Calculated properties

| Formula | Case | Method | Remark | Ground-state QTAIM charge of Zn [e] | QTAIM charge of Zn in the presence of the core hole, including the hole's charge [e] | Full span of initial-state Zn 2p3/2 XPS shifts within the set of like atoms (highest − lowest) [eV] |
|---|---|---|---|---|---|---|
| hydroxyl-terminated wurtzite ZnO(0001) with bridging OH at a surface density of 5.6 nm⁻² | surface Zn atom (bonded to 4 O; 1.3 Å below the adsorbate-free surface's top heavy atom; Zn-O 1.96 to 2.02 Å; one of 2 alike) beside the adsorbed product of the step O-H* + O-GaMe2* → (O)2GaMe* + CH4 (earlier: GaMe3 binds at O-H and loses Me as CH4), coverage 0.92 per nm² | r2SCAN on r2SCAN+rVV10 geometries | the slab has an unscreened polarization field; the product may have lower forms | 1.30 | 1.88 | 0.08 |